reaction 5 MoCl5(g) + 3/2 Si2Cl6(g) + 17 H2(g) → Mo5Si3(s) + 34 HCl(g) by optB88-vdW//rev-vdW-DF2 (remark: this method missed its lab check, putting depositions too far uphill) → electronic reaction energy 9.49 eV, reaction free energy with each gas at 1 bar (200 °C) 2.29 eV, reaction free energy with each gas at 1 bar (300 °C) 0.79 eV, reaction free energy with each gas at 1 bar (400 °C) -0.68 eV
reaction 13 Al(CH3CH(CH2)CH3)3(g) + 9 Cu(P(CH3)3)(acac)(g) → Cu9Al4(s) + 9 Al(CH3CH(CH2)CH3)2(acac)(g) + 21 CH3C(CH2)CH3(g) + 9 P(CH3)3(g) + 21/2 H2(g), acac: acetylacetonate by RPBE//rev-vdW-DF2 (remark: this method missed its lab check, putting depositions too far uphill) → electronic reaction energy -10.21 eV, reaction free energy with each gas at 1 bar (200 °C) -31.03 eV, reaction free energy with each gas at 1 bar (300 °C) -34.70 eV, reaction free energy with each gas at 1 bar (400 °C) -38.37 eV
reaction 2 Ni(iPr-dad)2(g) + SiHCl3(g) + 13 H2(g) → Ni2Si(s) + 16 C2H4(g) + 3 HCl(g) + 8 NH3(g), iPr-dad: 1,4-diisopropyl-1,4-diazabutadiene by optB88-vdW//rev-vdW-DF2 (remark: this method missed its lab check, putting depositions too far uphill) → electronic reaction energy 7.14 eV, reaction free energy with each gas at 1 bar (200 °C) -2.59 eV, reaction free energy with each gas at 1 bar (300 °C) -4.78 eV, reaction free energy with each gas at 1 bar (400 °C) -6.90 eV
the reaction Ru(EtCp)2(g) + Al(C2H5)3(g) → RuAl(s) + 7/2 CH3CCH(g) + 19/4 C2H4(g) by rev-vdW-DF2 (remark: this method missed its lab check, putting depositions too far uphill) → electronic reaction energy 8.32 eV, reaction free energy with each gas at 1 bar (200 °C) 2.79 eV, reaction free energy with each gas at 1 bar (300 °C) 1.75 eV, reaction free energy with each gas at 1 bar (400 °C) 0.73 eV
the reaction 2 MoCl4(g) + 2 N2H4(g) → Mo2N(s) + 3/2 N2(g) + 8 HCl(g) by optB88-vdW//rev-vdW-DF2 (remark: this method missed its lab check, putting depositions too far uphill) → electronic reaction energy -0.20 eV, reaction free energy with each gas at 1 bar (200 °C) -4.32 eV, reaction free energy with each gas at 1 bar (300 °C) -4.98 eV, reaction free energy with each gas at 1 bar (400 °C) -5.66 eV
reaction 2 RuAl(s) + Al(CH3CH(CH2)CH3)3(g) → Ru2Al3(s) + 21/4 C(s) + 27/4 CH4(g) by r2SCAN+rVV10//rev-vdW-DF2 (remark: this method missed its lab check, putting depositions too far uphill) → electronic reaction energy -3.66 eV, reaction free energy with each gas at 1 bar (200 °C) -7.48 eV, reaction free energy with each gas at 1 bar (300 °C) -8.19 eV, reaction free energy with each gas at 1 bar (400 °C) -8.87 eV
reaction Pt(acac)2(g) → Pt(s) + 3 C2H2(g) + 4 CO(g) + 4 H2(g), acac: acetylacetonate by r2SCAN+rVV10//rev-vdW-DF2 (remark: this method missed its lab check, putting depositions too far uphill) → electronic reaction energy 13.27 eV, reaction free energy with each gas at 1 bar (200 °C) 4.79 eV, reaction free energy with each gas at 1 bar (300 °C) 3.31 eV, reaction free energy with each gas at 1 bar (400 °C) 1.84 eV
reaction CoCp(CO)2(g) + 2/3 Si3H8(g) → CoSi2(s) + CpH(g) + 2 CO(g) + 13/6 H2(g) by r2SCAN+rVV10//rev-vdW-DF2 (remark: this method missed its lab check, putting depositions too far uphill) → electronic reaction energy -0.07 eV, reaction free energy with each gas at 1 bar (200 °C) -2.17 eV, reaction free energy with each gas at 1 bar (300 °C) -2.57 eV, reaction free energy with each gas at 1 bar (400 °C) -2.97 eV